Calculated properties

* Ti4Fe(110) slab in I4/m, #87, slab thickness = 15.0 Å: GGA-PBEsol workfunction 3.85 eV
* BaSrGe3(001) slab in Cmcm, #63, slab thickness = 4.2 Å: GGA-PBEsol workfunction 2.99 eV
* Ni2AgAl3(11-20) slab in P3m1, #156, slab thickness = 6.9 Å: r²SCAN workfunction 4.31 eV
* TiNbCAs(11-20) slab in P-6m2, #187, slab thickness = 6.5 Å: optB88-vdW workfunction 4.03 eV